DFT results

| compound | space group | case | theory | theoretical energy band gap [eV] | experimental value |
|---|---|---|---|---|---|
| V2Cr2GaSnC2 | P-3m1 | 2 + 2 superlattice | GGA-PBEsol | 0.00 | - |
| Pd2AlCu | Pmmm, No. 47 | 3 + 3 superlattice | HSE | 0.00 | - |
| V2AlC MAX phase | P63/mmc, No. 194 | - | vdW-DF | 0.00 | band gap 0 eV (MAX phase, a metal, no gap) |
| ordered Rb0.5K0.5O | Aem2, No. 39 | 1 + 1 superlattice | HSE | 3.84 | - |
| Ba3SSe2 | P-3m1 | - | HSE | 2.90 | - |
| CaBeSbH | P3m1 | - | BLYP | 1.48 | - |
| ordered NiZn0.5Hg0.5Ga | Pmmm, No. 47 | 1 + 1 superlattice | GGA-PBEsol | 0.00 | - |
| TaNb2WGa2 | P4mm, No. 99 | 1 + 1 superlattice | GGA-PBEsol | 0.00 | - |
| Sc2MnFeCoAl | P2/m | 2 + 2 superlattice | GGA-PBEsol | 0.00 | - |
| CsKAgF5 | Pmm2 | 2 + 2 superlattice | LDA | 0.00 | - |
| ordered Cs0.5K0.5BaSb | P-6m2, No. 187 | 2 + 2 superlattice | HSE | 0.93 | - |
| Ni2GaSnAl | P2/m, No. 10 | 1 + 1 superlattice | HSE | 0.00 | - |